1. [Ru(C2H2O2S)(H2O)4]⁺(aq), octahedral, doublet, ligand bound by 1 carboxyl O and 1 thiol S; ligand, in any protonation state: thioglycolate: ωB97M-V/SMD//B3LYP-D4 with 12 explicit outer waters total outer-water charge (IAO) 0.37 e
2. Hg3Y (P63/mmc, no. 194), r2SCAN structure: DFT-PBEsol ballistic conductance per unit area across the (0001) plane 0.522 ×10¹⁵ S/m², ballistic conductance per unit area across the (10-10) plane 0.537 ×10¹⁵ S/m², ballistic conductance per unit area across the (11-20) plane 0.554 ×10¹⁵ S/m², ballistic conductance per unit area across the (10-11) plane 0.542 ×10¹⁵ S/m²
3. the reaction COOH* → CO* + OH* on Si-terminated TaSi2(10-12): optB88-vdW//rev-vdW-DF2 (remark: not checked against measurements) reaction energy relative to isolated adsorbed species, without coadsorbate interactions -0.95 eV
4. intermediate in the aqueous oxidation of the Si-H bond of Si(OH)2F-H by H2O2, 3 further explicit waters, etchant at 1 mol/L, multistep oxidation; at this point: adduct: B3LYP-D4/C-PCM distance between the central Si and the leaving H 1.481 angstrom
5. Ru (P63/mmc, no. 194), diffusion of interstitial Br, in the slowest direction, along [001]: r2SCAN+rVV10 + harmonic transition-state theory on rescaled r2SCAN geometries and vibrations (remark: not checked against measurements; the small cell strains the interstitial, raising its energy; the small cell strains the saddle, raising its energy; most of the impurity would be trapped at vacancies, so a measured diffusivity would be lower) log₁₀ D (D in m²/s) at 100 °C -19.2, log₁₀ D (D in m²/s) at 400 °C -13.4, log₁₀ D (D in m²/s) at 800 °C -10.7, Arrhenius activation energy Ea of diffusion at 400 °C 0.97 eV, log₁₀[D₀/(m² s⁻¹)] at 400 °C -6.1
6. GaN, (Sc_Ga + H_i) complex, charge -1, Cs symmetry, local vibrational mode: the 3rd highest of 4: DFT-r2SCAN harmonic vibrational wavenumber 1199 1/cm, harmonic wavenumber with deuterium substituted for the hydrogen atom of the defect 885 1/cm
7. clean surface of amorphous HfO2, ligand transfer O* + Hacnac → O-H* + acnac* (acnac = 4-iminopent-2-en-2-olate), which hands acnac to a top Hf atom (originally bonded to 5 O), 1.19 nm² cell: ωB97M-V//r2SCAN+rVV10 (remark: not checked against measurements; one patch of a glass that a learned potential made) energy barrier from the adsorbed state 0.49 eV, ETS relative to the separated reactants -2.08 eV, barrier height for the reverse reaction 0.09 eV
8. GeLuPt (Pnma, no. 62), r2SCAN structure, axes b < a < c: r2SCAN + SOC ballistic conductance per unit area across the (111) plane 0.465 ×10¹⁵ S/m²
9. a-InGaZnO4 model prepared by cooling at 270 K/ps, Ga atom (bonded to 5 O; 3.22 Å from the defect) at interstitial H (charge -1; as a hydroxyl; nearest metals Ga at 2.4 Å, In at 2.6 Å, In at 2.6 Å, Zn at 3.0 Å and Ga at 3.2 Å): DFT-r2SCAN (remark: such values missed their lab check; a learned potential made the glass; it may ionize in a larger cell; metals trap two of the electrons, and in HSE06 such forms are almost never as stable as charge +1; includes a lasting rearrangement of the glass) nuclear quadrupole coupling constant C_Q of ⁷¹Ga -13.8 MHz, quadrupole asymmetry parameter η 0.81
10. O vacancy in the vicinity of the a-Al2O3/a-HfO2 interface, 0.1 Å into the amorphous Al2O3 from interface 1, total charge 0, reaction: the O vacancy + H2 → 2 H on its cations: HISS (remark: one path at one site in one model; not checked against measurements) energy of reaction (final minus initial state) -1.39 eV
11. CH3C adsorbed on Al/Sc-terminated Al3Sc(111), 1.16 nm² cell: RPBE//rev-vdW-DF2 (remark: not checked against measurements) average formation energy per adsorbate with respect to CH4 and H2 gases, 0.9 adsorbates/nm² 2.73 eV, average formation energy per adsorbate with respect to CH4 and H2 gases, 2.6 adsorbates/nm² 2.65 eV, average formation energy per adsorbate with respect to CH4 and H2 gases, 3.4 adsorbates/nm² 2.63 eV, average formation energy per adsorbate with respect to CH4 and H2 gases, 6.9 adsorbates/nm² 2.70 eV
12. gas-phase reaction ZnMe(O2CH) → ZnMe + O2CH: a collision-limit estimate on PBE0-D3(BJ) (remark: not checked against measurements) common logarithm of an upper bound on the high-pressure-limit rate constant in s⁻¹ at 200 °C -28.3, common logarithm of an upper bound on the high-pressure-limit rate constant in s⁻¹ at 300 °C -20.1, common logarithm of an upper bound on the high-pressure-limit rate constant in s⁻¹ at 400 °C -14.4
13. formation of the Cl⁺ fragment ion from gaseous MoF3Cl⁺ by neutral loss of MoF3: ωB97M-V//ωB97X-D3(BJ) (remark: not checked against measurements) ΔE_diss(0 K) 6.84 eV
14. α-Al2O3 (R-3c, no. 167), Co_i center, net spin 2 μB at charge +3 and 3 μB at charge +2, in a metastable form at charge +3: DFT-r2SCAN (remark: a lower electronic state was found; this method missed its lab check) (3+/2+) charge transition level above the VBM 0.63 eV, (3+/2+) charge transition level below the CBM 6.52 eV
15. magnesium- and hafnium-codoped wurtzite AlN, with 16.7% and 16.7% of cation sites occupied, respectively, (0001) film at +2% biaxial strain, one quasi-random Al32Mg8Hf8N48 cell: r2SCAN+rVV10 calculated density 4.713 g/cc, effective IR-active phonon frequency for E ⊥ c 589 1/cm, effective polar-mode frequency along the c-axis 465 1/cm
16. InSb, Mg_In center, in the growth that favours it most, with chemical potentials relative to the elements of -0.82 eV for Mg and -0.41 eV for In: r2SCAN+rVV10 with HSE06 band edges + a hydrogenic model with r2SCAN's band mass (remark: an unsure finite-size correction; not checked against measurements) defect formation energy at the valence band maximum (q = 0) 0.64 eV